Calculated properties

Formula  Case  Theory  Remark  Shortest bond from adsorbate Cl to surface Zr [Å]  Shortest bond from adsorbate Hf to surface O [Å]  Largest change in Hf–Cl bond distance upon adsorption [Å]
HfCl4 adsorbed at the bare (-111) face of monoclinic ZrO2  molecularly adsorbed at 0.75 per nm²  r2SCAN+rVV10  partly dissociated, with a bond stretched by over 18%  2.75  1.99  0.443